Computed values

formula, symmetry, method, remark, energy of the lowest-lying plasmon mode for the most conducting or the mean polarization [eV]
Mn12Ge5, R32, "r²SCAN, for the best-conducting or the mean polarisation", above a zero of ε1 at 4.60 eV that is too damped to count, 17.41
Y3Se2S, Immm, "r²SCAN, for the best-conducting or the mean polarisation", -, 2.80
La2Bi2O7, "Fd-3m, #227", "r²SCAN, for the best-conducting or the mean polarisation", -, 0.94
Ba4HgO, "Cmcm, #63", "r²SCAN, for the best-conducting or the mean polarisation", -, 3.58
Ta2Ru, "I4/mmm, #139", "r²SCAN, for the best-conducting or the mean polarisation", above a zero of ε1 at 1.53 eV that is too damped to count, 15.85
312 MAX phase Ti3SnC2, -, "r²SCAN, for the best-conducting or the mean polarisation", above a zero of ε1 at 0.84 eV that is too damped to count, 16.21
LiCu8, "P-1, #2", "r²SCAN, for the best-conducting or the mean polarisation", -, 10.47
MAX-phase Nb2GaC, -, "r²SCAN, for the best-conducting or the mean polarisation", above a zero of ε1 at 1.54 eV that is too damped to count, 19.94